DFT results

HSE gives In5P2AsBi2 (R3m) a cell volume per atom of 30.9 Å^3/atom.
GGA-PBEsol predicts that SrRh3Zn2 (P6/mmm) has a density of electronic states g(E) within roughly 0.2 eV on either side of the Fermi level of 1.093 states/eV per atom, a Voigt–Reuss–Hill shear modulus of 55.64 GPa, an E_VRH of 146.4 GPa, a second-order elastic constant C11 of 188.5 GPa, a second-order elastic constant C12 of 99.73 GPa and a second-order elastic constant C13 of 92.87 GPa.
SOGGA predicts that C49 HfSi2 (remark: without LO-TO splitting) has an ω_max(Γ) of 453 cm⁻¹.
GGA-PBEsol predicts that MgZnInSn (P3m1) (remark: without LO-TO splitting) has an ω_max(Γ) of 205 cm⁻¹.
vdW-DF2 gives Hf2SnSSe5 (Cm) (+2% uniaxial strain along [010]) a total energy per atom referenced to zero strain of 2.732 meV/atom and an applied uniaxial stress (σ > 0 for tension) of 1.562 GPa.
r²SCAN predicts that Sc3Pt2Al (Immm) (-3% biaxial strain in the (001) plane) has a density of electronic states g(E) within roughly 0.2 eV on either side of the Fermi level of 0.577 states/eV per atom, a total energy per atom referenced to zero strain of 19.16 meV/atom and an avg. in-plane stress (+ = tension) of -5.752 GPa.
optB86b-vdW predicts that MgZn3Zr4Rh4 (I4mm) (-2.4% uniaxial strain along [001]) has a density of electronic states g(E) within roughly 0.4 eV on either side of the Fermi level of 0.629 states/eV per atom.
r²SCAN predicts that Cs2HfCl2I4 (C2/m) has a highest zone-center phonon frequency of the computed cell of 290.5 cm⁻¹.
DD-RSH-CAM gives RbBeAs (P-6m2) a calculated lowest direct bandgap of 1.740 eV.
AM05 predicts that W2RhC (P63/mmc) (remark: doubtful: it includes the strain energy of another functional's geometry) has an enthalpy of formation of -0.02 eV per atom.
GGA-PBEsol predicts that FeSi (Pm-3m) (+2% biaxial strain in the (110) plane) (remark: doubtful: the average over energy may be far from the value at the Fermi level itself, and can even change the other way) has a density of electronic states g(E) within roughly 0.2 eV on either side of the Fermi level of 0.357 states/eV per atom.
r²SCAN predicts that In2CF2 (P-3m1) (remark: without LO-TO splitting) has an ω_max(Γ) of 472 cm⁻¹.
r²SCAN predicts that Mg3Au2Cu (Cmmm) has a cell volume per atom of 16.8 Å^3/atom.
r²SCAN predicts that Sr4Ir4AlSnSi2 (I4mm) has a density of 7.646 g/cc, a mean NN distance of 2.698 Å, a lattice parameter along the a axis of 6.053 Å, a c-axis lattice parameter of 15.67 Å, a mean bond length at the Al site for 4-fold coordination of 2.491 Å and a mean bond length at the Sn site for 4-fold coordination of 2.674 Å.
GGA-PBEsol predicts that Ir2GaAl (P4/mmm) (on the lattice of Co2GaAl) has a calculated electronic band gap of 0.00 eV.
r²SCAN predicts that Fr2LaInI6 (Fm-3m) has a density of 4.475 g/cc, a mean NN distance of 3.454 Å, a lattice parameter along the a axis of 12.94 Å and an average distance from the La site to its 6 nearest neighbors of 3.151 Å.